First-principles data

Within rVV10, C6H6AlIO2 [P-1, #2] (remark: doubtful) is found to have a hole effective mass mh* harmonically averaged over directions of 2.423 m₀.